Calculated properties

scandium tantalate (No. 119) by MACE-MPA-0+D3(BJ) (machine-learned potential) -> wavenumber of the lowest-lying optical phonon at the Brillouin zone centre (negative if imaginary) 101.5 cm⁻¹
Ba4GeBr4 (P-43m) by DFT-PBE -> wavenumber of the lowest-lying optical phonon at the Brillouin zone centre (negative if imaginary) 30.73 cm⁻¹
BaFCl (No. 129), on the lattice of SrFCl by DFT-PBEsol -> wavenumber of the lowest-lying optical phonon at the Brillouin zone centre (negative if imaginary) 84.98 cm⁻¹
Pb2HfTiO6 (I4mm) by DFT-PBEsol -> wavenumber of the lowest-lying optical phonon at the Brillouin zone centre (negative if imaginary) -31.17 cm⁻¹, average electronic part of the relative permittivity 6.846, zero-frequency electronic refractive index (directional average) 2.616, linear birefringence (e-ray index minus o-ray index) -0.061